Relaxed structures from a DFT study of Nb at the Σ5 (310)[001] symmetric tilt grain boundary in fcc Rh

They can include metastable forms and reference structures, such as a clean host or a free molecule. Learned potentials proposed many of the starting structures, and made any amorphous part.

A periodic cell (NbRh151), relaxed in r2SCAN with the first 24 atoms held:
152
Lattice="7.6012 6.0093 0 -7.6012 6.0093 0 0 0 23.541" pbc="T T T"
Rh -1.9 2.79 0.584
Rh 1.9 2.79 0.584
Rh -1.9 8.799 0.584
Rh 1.9 8.799 0.584
Rh 0 0.885 0.99
Rh -3.801 6.894 0.99
Rh 0 6.894 0.99
Rh 3.801 6.894 0.99
Rh -5.701 5.105 1.767
Rh -1.9 5.105 1.767
Rh 1.9 5.105 1.767
Rh 5.701 5.105 1.767
Rh -1.9 2.1 21.774
Rh 1.9 2.1 21.774
Rh -1.9 8.109 21.774
Rh 1.9 8.109 21.774
Rh -3.8 3.89 22.551
Rh 0 3.889 22.551
Rh 3.8 3.89 22.551
Rh 0 9.899 22.551
Rh -5.701 5.795 22.957
Rh -1.9 5.795 22.957
Rh 1.9 5.794 22.957
Rh 5.701 5.795 22.957
Rh -3.801 3.303 2.265
Rh 0.001 3.303 2.265
Rh 3.799 3.301 2.263
Rh 0.002 9.311 2.264
Rh -1.899 1.509 2.851
Rh 1.902 1.507 2.851
Rh -1.899 7.518 2.852
Rh 1.901 7.516 2.851
Rh -3.8 5.703 3.48
Rh -0.002 5.703 3.48
Rh 3.801 5.704 3.478
Rh -0.001 11.714 3.477
Rh -1.901 3.899 4.11
Rh 1.898 3.9 4.108
Rh -1.901 9.914 4.112
Rh 1.901 9.909 4.108
Rh 0.001 2.105 4.683
Rh -3.8 8.114 4.681
Rh -0.001 8.115 4.682
Rh 3.8 8.114 4.682
Rh -5.699 6.328 5.255
Rh -1.902 6.324 5.264
Rh 1.897 6.328 5.255
Rh 5.7 6.327 5.258
Rh -3.802 4.519 5.886
Rh -0.001 4.519 5.887
Rh 3.795 4.518 5.881
Rh 0.002 10.528 5.881
Rh -1.903 2.71 6.505
Rh 1.9 2.703 6.506
Rh -1.902 8.737 6.48
Rh 1.896 8.713 6.506
Rh -0.002 0.919 7.078
Rh -3.804 6.93 7.086
Rh -0.004 6.93 7.086
Rh 3.796 6.929 7.077
Rh -5.717 5.131 7.637
Rh 1.911 5.131 7.637
Rh -1.903 5.137 7.667
Rh 5.697 5.129 7.66
Rh -3.8 3.331 8.286
Rh -0.006 3.332 8.286
Rh 3.789 3.33 8.289
Rh 0.005 9.339 8.289
Rh 1.895 1.524 8.915
Rh -1.905 7.529 8.906
Rh 1.897 7.533 8.914
Rh 5.696 7.491 8.895
Rh -3.787 5.728 9.535
Rh -0.023 5.728 9.535
Rh 3.79 5.729 9.501
Rh 0.004 11.739 9.5
Rh -1.904 3.922 9.991
Rh 1.865 3.947 10.005
Rh -1.904 9.927 10.01
Rh 1.927 9.956 10.005
Rh -0.009 2.132 10.765
Rh 3.805 8.141 10.765
Rh -3.8 8.152 10.773
Rh -0.005 8.153 10.772
Rh 5.698 6.232 11.185
Rh -5.713 6.258 11.191
Nb -1.904 6.302 11.234
Rh 1.905 6.258 11.191
Rh -1.904 3.208 12.352
Rh 1.897 3.188 12.354
Rh -1.903 9.193 12.362
Rh 1.897 9.198 12.354
Rh -3.817 5.091 12.729
Rh 0.005 5.089 12.728
Rh 3.794 5.086 12.749
Rh -0.006 11.095 12.749
Rh 5.696 6.887 13.54
Rh -5.71 6.885 13.553
Rh -1.907 6.856 13.589
Rh 1.898 6.885 13.552
Rh -0.005 2.68 14.04
Rh -3.804 8.688 14.045
Rh -0.005 8.689 14.045
Rh 3.797 8.69 14.04
Rh -1.905 4.474 14.627
Rh 1.907 4.476 14.638
Rh -1.905 10.488 14.627
Rh 1.883 10.485 14.637
Rh -0.006 0.289 15.256
Rh -3.82 6.295 15.267
Rh 0.013 6.295 15.267
Rh 3.801 6.299 15.256
Rh -1.902 2.094 15.885
Rh 1.898 2.094 15.888
Rh -1.901 8.128 15.918
Rh 1.9 8.103 15.887
Rh -3.804 3.892 16.458
Rh -0.001 3.893 16.459
Rh 3.795 3.896 16.459
Rh 0.001 9.905 16.46
Rh -5.709 5.684 17.044
Rh -1.904 5.689 17.034
Rh 1.902 5.684 17.044
Rh 5.697 5.686 17.04
Rh -0.004 1.487 17.66
Rh -3.806 7.497 17.664
Rh 0 7.497 17.664
Rh 3.8 7.497 17.66
Rh -1.902 3.3 18.28
Rh 1.897 3.297 18.283
Rh -1.902 9.31 18.281
Rh 1.901 9.307 18.284
Rh -3.804 5.092 18.858
Rh -0.003 5.092 18.858
Rh 3.798 5.091 18.861
Rh -0.002 11.1 18.861
Rh -5.706 6.889 19.435
Rh -1.905 6.889 19.433
Rh 1.898 6.888 19.436
Rh 5.697 6.889 19.433
Rh -0.003 2.686 20.061
Rh -3.804 8.695 20.064
Rh 0 8.695 20.064
Rh 3.799 8.695 20.061
Rh -1.901 4.503 20.689
Rh 1.899 4.504 20.691
Rh -1.901 10.51 20.685
Rh 1.901 10.513 20.691
Rh -0.002 0.29 21.276
Rh -3.801 6.3 21.276
Rh 0 6.299 21.275
Rh 3.801 6.298 21.277

A slab (NbRh151), relaxed in r2SCAN with the first 24 atoms held:
152
Lattice="7.6012 6.0093 0 -7.6012 6.0093 0 0 0 35.29" pbc="T T F"
Rh -1.902 2.07 15.888
Rh 1.899 2.069 15.888
Rh -1.902 8.079 15.888
Rh 1.899 8.079 15.888
Rh -3.802 3.863 16.633
Rh -0.002 3.863 16.633
Rh 3.799 3.863 16.633
Rh -0.002 9.872 16.633
Rh -5.702 5.768 17.058
Rh -1.902 5.768 17.058
Rh 1.899 5.768 17.058
Rh 5.699 5.768 17.058
Rh -1.902 2.848 18.229
Rh 1.899 2.848 18.229
Rh -1.902 8.857 18.229
Rh 1.899 8.857 18.229
Rh -0.002 0.94 18.611
Rh -3.802 6.949 18.611
Rh -0.002 6.949 18.611
Rh 3.799 6.949 18.611
Rh -5.702 5.164 19.42
Rh -1.902 5.164 19.42
Rh 1.899 5.164 19.42
Rh 5.699 5.164 19.42
Rh -1.906 3.291 6.494
Rh 1.895 3.291 6.494
Rh -1.906 9.3 6.494
Rh 1.895 9.3 6.494
Rh -3.805 5.057 7.042
Rh -0.005 5.057 7.042
Rh 3.796 5.057 7.042
Rh -0.005 11.066 7.042
Rh -5.705 6.87 7.572
Rh -1.905 6.87 7.573
Rh 1.896 6.87 7.572
Rh 5.697 6.87 7.572
Rh -0.006 2.651 8.119
Rh -3.806 8.661 8.119
Rh -0.005 8.661 8.119
Rh 3.795 8.661 8.119
Rh -1.906 4.493 8.758
Rh 1.895 4.493 8.758
Rh -1.905 10.503 8.758
Rh 1.895 10.503 8.758
Rh -0.004 0.302 9.365
Rh -3.804 6.311 9.364
Rh -0.004 6.311 9.364
Rh 3.797 6.311 9.365
Rh -1.904 2.077 9.946
Rh 1.897 2.077 9.946
Rh -1.904 8.086 9.946
Rh 1.897 8.086 9.946
Rh -3.805 3.882 10.555
Rh -0.004 3.882 10.555
Rh 3.797 3.882 10.555
Rh -0.004 9.891 10.555
Rh -5.704 5.674 11.141
Rh -1.903 5.674 11.141
Rh 1.897 5.674 11.141
Rh 5.698 5.674 11.141
Rh -0.003 1.472 11.761
Rh -3.804 7.481 11.761
Rh -0.003 7.481 11.761
Rh 3.797 7.481 11.761
Rh -1.903 3.264 12.361
Rh 1.898 3.264 12.361
Rh -1.903 9.273 12.361
Rh 1.898 9.273 12.361
Rh -3.804 5.068 12.95
Rh -0.003 5.068 12.95
Rh 3.798 5.068 12.95
Rh -0.003 11.077 12.95
Rh -5.704 6.868 13.543
Rh -1.904 6.868 13.543
Rh 1.897 6.868 13.543
Rh 5.697 6.869 13.543
Rh -0.003 2.662 14.162
Rh -3.804 8.672 14.161
Rh -0.003 8.671 14.162
Rh 3.798 8.672 14.161
Rh -1.902 4.473 14.779
Rh 1.899 4.473 14.779
Rh -1.902 10.483 14.779
Rh 1.899 10.483 14.779
Rh -0.001 0.262 15.371
Rh -3.802 6.271 15.371
Rh -0.001 6.271 15.371
Rh 3.799 6.271 15.371
Rh -3.802 3.356 19.916
Rh 0 3.356 19.916
Rh 3.8 3.355 19.917
Rh -0.001 9.365 19.917
Rh -1.902 1.561 20.497
Rh 1.9 1.559 20.494
Rh -1.901 7.569 20.497
Rh 1.898 7.568 20.494
Rh -3.804 5.759 21.129
Rh -0.002 5.759 21.129
Rh 3.796 5.756 21.129
Rh -0.002 11.767 21.129
Rh 1.898 3.947 21.75
Rh -1.903 3.955 21.75
Rh -1.903 9.97 21.74
Rh 1.895 9.956 21.75
Rh -0.002 2.152 22.331
Rh -3.803 8.159 22.339
Rh -0.003 8.159 22.339
Rh 3.797 8.162 22.331
Rh -5.719 6.357 22.909
Rh -1.902 6.362 22.929
Rh 1.913 6.356 22.909
Rh 5.698 6.355 22.928
Rh -3.801 4.567 23.527
Rh -0.007 4.567 23.527
Rh 3.794 4.561 23.534
Rh 0.001 10.57 23.534
Rh -1.904 2.74 24.135
Rh -1.903 8.756 24.144
Rh 1.9 2.761 24.151
Rh 1.893 8.769 24.15
Rh 0.001 0.964 24.733
Rh -3.803 6.974 24.736
Rh -0.007 6.974 24.738
Rh 3.791 6.973 24.734
Rh -5.685 5.186 25.335
Rh 1.877 5.187 25.334
Rh 5.697 5.162 25.343
Rh -1.906 5.178 25.357
Rh -3.815 3.395 25.918
Rh 0.005 3.397 25.919
Rh 3.815 3.386 25.938
Rh -0.021 9.396 25.938
Rh -1.905 1.586 26.518
Rh 1.904 1.575 26.538
Rh 1.887 7.584 26.539
Nb -1.905 7.578 26.64
Rh -3.809 5.745 27.175
Rh -0.001 5.745 27.174
Rh 3.808 5.751 27.162
Rh -0.016 11.761 27.163
Rh 1.92 3.949 27.726
Rh -1.905 3.957 27.708
Rh -1.904 9.998 27.718
Rh 1.874 9.958 27.726
Rh 0.003 2.152 28.239
Rh 3.79 8.161 28.239
Rh -3.828 8.151 28.284
Rh 0.018 8.15 28.284
Rh 1.92 6.35 28.802
Rh -5.73 6.351 28.802
Rh 5.697 6.482 28.824
Rh -1.904 6.354 28.858

A slab (NbRh151), relaxed in r2SCAN with the first 24 atoms held:
152
Lattice="7.6012 6.0093 0 -7.6012 6.0093 0 0 0 35.29" pbc="T T F"
Rh -1.902 2.07 15.888
Rh 1.899 2.069 15.888
Rh -1.902 8.079 15.888
Rh 1.899 8.079 15.888
Rh -3.802 3.863 16.633
Rh -0.002 3.863 16.633
Rh 3.799 3.863 16.633
Rh -0.002 9.872 16.633
Rh -5.702 5.768 17.058
Rh -1.902 5.768 17.058
Rh 1.899 5.768 17.058
Rh 5.699 5.768 17.058
Rh -1.902 2.848 18.229
Rh 1.899 2.848 18.229
Rh -1.902 8.857 18.229
Rh 1.899 8.857 18.229
Rh -0.002 0.94 18.611
Rh -3.802 6.949 18.611
Rh -0.002 6.949 18.611
Rh 3.799 6.949 18.611
Rh -5.702 5.164 19.42
Rh -1.902 5.164 19.42
Rh 1.899 5.164 19.42
Rh 5.699 5.164 19.42
Rh -1.905 3.291 6.495
Rh 1.895 3.291 6.495
Rh -1.905 9.3 6.495
Rh 1.895 9.3 6.495
Rh -3.805 5.056 7.044
Rh -0.005 5.056 7.044
Rh 3.796 5.056 7.044
Rh -0.005 11.065 7.044
Rh -5.705 6.869 7.574
Rh -1.904 6.869 7.574
Rh 1.896 6.869 7.574
Rh 5.697 6.869 7.574
Rh -0.005 2.651 8.12
Rh -3.806 8.661 8.12
Rh -0.005 8.661 8.12
Rh 3.795 8.66 8.12
Rh -1.905 4.493 8.759
Rh 1.895 4.493 8.759
Rh -1.905 10.502 8.759
Rh 1.895 10.502 8.759
Rh -0.004 0.301 9.366
Rh -3.804 6.311 9.366
Rh -0.004 6.311 9.366
Rh 3.797 6.311 9.366
Rh -1.904 2.076 9.947
Rh 1.897 2.076 9.947
Rh -1.904 8.086 9.947
Rh 1.897 8.086 9.947
Rh -3.804 3.881 10.556
Rh -0.004 3.881 10.556
Rh 3.797 3.881 10.556
Rh -0.004 9.891 10.556
Rh -5.704 5.674 11.142
Rh -1.903 5.674 11.142
Rh 1.897 5.674 11.142
Rh 5.698 5.674 11.142
Rh -0.003 1.471 11.762
Rh -3.804 7.481 11.762
Rh -0.003 7.481 11.762
Rh 3.798 7.481 11.762
Rh -1.902 3.264 12.361
Rh 1.898 3.264 12.362
Rh -1.902 9.273 12.361
Rh 1.898 9.273 12.361
Rh -3.803 5.068 12.951
Rh -0.003 5.068 12.951
Rh 3.798 5.068 12.951
Rh -0.003 11.077 12.951
Rh -5.704 6.868 13.543
Rh -1.904 6.868 13.544
Rh 1.897 6.868 13.543
Rh 5.698 6.868 13.543
Rh -0.003 2.662 14.162
Rh -3.803 8.672 14.162
Rh -0.003 8.671 14.162
Rh 3.798 8.672 14.161
Rh -1.902 4.473 14.779
Rh 1.899 4.474 14.78
Rh -1.902 10.483 14.779
Rh 1.899 10.482 14.779
Rh -0.001 0.261 15.372
Rh -3.802 6.271 15.372
Rh -0.001 6.271 15.372
Rh 3.8 6.271 15.371
Rh -3.802 3.354 19.914
Rh 0 3.36 19.912
Rh 3.8 3.355 19.921
Rh -0.002 9.369 19.912
Rh -1.896 1.559 20.5
Rh 1.899 1.56 20.5
Rh -1.901 7.569 20.499
Rh 1.892 7.568 20.5
Rh -3.804 5.758 21.129
Rh -0.002 5.754 21.13
Rh 3.798 5.773 21.108
Rh -0.003 11.762 21.131
Rh -1.905 3.953 21.745
Rh 1.899 9.962 21.745
Rh 1.899 3.952 21.754
Rh -1.906 9.961 21.754
Rh -0.017 2.149 22.315
Rh -3.803 8.164 22.34
Rh 0.011 8.159 22.315
Rh 3.798 8.155 22.336
Rh -5.7 6.361 22.927
Rh -1.907 6.361 22.927
Rh 1.897 6.355 22.931
Rh 5.699 6.355 22.931
Rh -3.804 4.546 23.518
Rh -0.005 4.571 23.53
Rh 3.798 4.552 23.539
Rh -0.001 10.579 23.53
Rh -1.898 2.757 24.148
Rh 1.891 8.766 24.148
Rh 1.898 2.761 24.151
Rh -1.903 8.77 24.152
Rh 0.017 0.985 24.726
Rh -3.805 6.982 24.738
Rh -0.025 6.995 24.726
Rh 3.797 6.966 24.734
Rh -5.706 5.176 25.344
Rh -1.902 5.177 25.345
Rh 1.901 5.167 25.344
Rh 5.694 5.167 25.345
Rh -3.804 3.398 25.918
Rh 0.004 3.4 25.928
Rh -0.011 9.409 25.928
Nb 3.796 3.379 26.029
Rh -1.904 1.579 26.529
Rh 1.897 1.579 26.545
Rh -1.907 7.59 26.547
Rh 1.898 7.588 26.528
Rh 0.021 5.741 27.176
Rh -3.804 5.754 27.184
Rh 3.797 5.763 27.166
Rh -0.029 11.75 27.176
Rh -1.898 3.958 27.711
Rh 1.892 9.967 27.711
Rh 1.877 3.964 27.757
Rh -1.884 9.974 27.756
Rh 0.012 8.146 28.25
Rh -0.018 2.136 28.25
Rh -3.804 8.128 28.289
Rh 3.797 8.203 28.262
Rh -5.748 6.361 28.802
Rh -1.86 6.362 28.803
Rh 1.917 6.423 28.812
Rh 5.676 6.423 28.813

A slab (NbRh151), relaxed in r2SCAN with the first 24 atoms held:
152
Lattice="7.6012 6.0093 0 -7.6012 6.0093 0 0 0 35.29" pbc="T T F"
Rh -1.902 2.07 15.888
Rh 1.899 2.069 15.888
Rh -1.902 8.079 15.888
Rh 1.899 8.079 15.888
Rh -3.802 3.863 16.633
Rh -0.002 3.863 16.633
Rh 3.799 3.863 16.633
Rh -0.002 9.872 16.633
Rh -5.702 5.768 17.058
Rh -1.902 5.768 17.058
Rh 1.899 5.768 17.058
Rh 5.699 5.768 17.058
Rh -1.902 2.848 18.229
Rh 1.899 2.848 18.229
Rh -1.902 8.857 18.229
Rh 1.899 8.857 18.229
Rh -0.002 0.94 18.611
Rh -3.802 6.949 18.611
Rh -0.002 6.949 18.611
Rh 3.799 6.949 18.611
Rh -5.702 5.164 19.42
Rh -1.902 5.164 19.42
Rh 1.899 5.164 19.42
Rh 5.699 5.164 19.42
Rh -1.905 3.29 6.494
Rh 1.895 3.29 6.494
Rh -1.905 9.3 6.494
Rh 1.895 9.3 6.494
Rh -3.805 5.056 7.043
Rh -0.005 5.056 7.043
Rh 3.796 5.056 7.043
Rh -0.005 11.065 7.043
Rh -5.705 6.869 7.573
Rh -1.904 6.869 7.573
Rh 1.896 6.869 7.573
Rh 5.697 6.869 7.573
Rh -0.005 2.651 8.119
Rh -3.806 8.66 8.119
Rh -0.005 8.66 8.119
Rh 3.795 8.66 8.119
Rh -1.905 4.493 8.759
Rh 1.895 4.493 8.759
Rh -1.906 10.502 8.759
Rh 1.895 10.502 8.759
Rh -0.004 0.301 9.365
Rh -3.804 6.311 9.365
Rh -0.004 6.311 9.365
Rh 3.797 6.311 9.365
Rh -1.904 2.076 9.946
Rh 1.897 2.076 9.946
Rh -1.904 8.085 9.946
Rh 1.897 8.085 9.946
Rh -3.804 3.881 10.556
Rh -0.004 3.881 10.556
Rh 3.797 3.881 10.555
Rh -0.004 9.89 10.556
Rh -5.704 5.673 11.141
Rh -1.903 5.674 11.141
Rh 1.897 5.674 11.141
Rh 5.698 5.674 11.141
Rh -0.003 1.471 11.762
Rh -3.804 7.481 11.762
Rh -0.003 7.481 11.762
Rh 3.798 7.48 11.761
Rh -1.902 3.263 12.361
Rh 1.898 3.264 12.361
Rh -1.902 9.273 12.361
Rh 1.898 9.273 12.361
Rh -3.803 5.067 12.951
Rh -0.003 5.068 12.951
Rh 3.798 5.068 12.95
Rh -0.003 11.077 12.95
Rh -5.704 6.868 13.543
Rh -1.904 6.868 13.543
Rh 1.897 6.868 13.543
Rh 5.698 6.868 13.543
Rh -0.003 2.662 14.162
Rh -3.803 8.671 14.161
Rh -0.003 8.671 14.161
Rh 3.798 8.671 14.162
Rh -1.902 4.473 14.779
Rh 1.899 4.473 14.779
Rh -1.902 10.483 14.779
Rh 1.899 10.482 14.779
Rh -0.001 0.261 15.372
Rh -3.802 6.27 15.372
Rh -0.001 6.271 15.372
Rh 3.8 6.271 15.372
Rh -3.801 3.355 19.921
Rh -0.003 3.353 19.918
Rh 3.8 3.354 19.917
Rh 0.001 9.363 19.918
Rh -1.904 1.558 20.499
Rh 1.898 1.558 20.497
Rh -1.9 7.568 20.497
Rh 1.9 7.567 20.499
Rh -3.804 5.756 21.127
Rh -0.001 5.757 21.126
Rh 3.798 5.755 21.13
Rh -0.005 11.766 21.126
Rh 1.896 3.951 21.75
Rh -1.9 3.951 21.753
Rh -1.902 9.961 21.75
Rh 1.893 9.96 21.753
Rh -0.008 2.144 22.337
Rh -3.803 8.157 22.334
Rh 0.002 8.154 22.337
Rh 3.798 8.174 22.316
Rh -5.708 6.358 22.924
Rh -1.899 6.357 22.923
Rh 1.906 6.359 22.933
Rh 5.691 6.358 22.932
Rh -3.804 4.564 23.536
Rh -0.015 4.56 23.518
Rh 3.797 4.559 23.533
Rh 0.008 10.569 23.518
Rh 1.898 2.752 24.143
Rh -1.905 8.762 24.143
Rh -1.909 2.75 24.155
Rh 1.902 8.758 24.154
Rh -0.007 0.967 24.738
Rh -3.805 6.953 24.719
Rh -0.001 6.976 24.739
Rh 3.797 6.955 24.754
Rh -5.714 5.163 25.344
Rh -1.895 5.164 25.343
Rh 1.905 5.167 25.344
Rh 5.688 5.167 25.344
Rh -3.805 3.387 25.939
Rh 0.013 3.399 25.917
Rh 3.796 3.393 25.928
Rh -0.022 9.408 25.916
Rh -1.919 1.569 26.543
Rh 1.891 1.574 26.525
Rh -1.902 7.582 26.525
Rh 1.909 7.579 26.542
Rh -3.806 5.75 27.161
Rh 0.02 5.737 27.184
Rh -0.03 11.746 27.184
Nb 3.795 5.788 27.29
Rh 1.902 3.943 27.721
Rh -1.882 3.962 27.712
Rh -1.908 9.953 27.72
Rh 1.876 9.972 27.712
Rh 0.007 8.149 28.249
Rh -3.804 8.153 28.243
Rh -0.015 2.14 28.25
Rh 3.796 8.222 28.294
Rh -5.712 6.386 28.785
Rh -1.899 6.384 28.786
Rh 1.925 6.363 28.85
Rh 5.665 6.36 28.849
